{"compound": "orthorhombic ethanedinitrile (C2N2)", "space_group": "Pbca, orthorhombic", "system": "scheme: MBD, parts: molecules", "method": "HSE06+MBD (on r2SCAN+rVV10's structures)", "MBD-corrected HSE06 lattice energy E_latt [kJ/mol]": 31.4}